Computed values

compound & case & method & remark & d$_{min}$(S-Ir) at the S solute [Å] & d$_{min}$(S-Al) at the S solute [Å] & d$_{min}$(S-O) at the S solute [Å] & Bader charge of solute S [e] & Voronoi cell volume of the S solute [Å³] \\
\hline
S substituting for Ir at the metastable form of the coincidence interface of IrAl(110) with O-terminated α-quartz SiO2(0001) & most stable site, one solute atom per 1.27 nm², matched at 10:6 surface cells, rotated by 0°, SiO2 strained by 1.4% and -0.6% & r2SCAN & an idealized interface, with no sites tried inside the SiO2; the partner has distorted; the clean interface may be only metastable; the host has moments that may be an artifact & 2.27 & 2.85 & 3.10 & -0.44 & 20.1 \\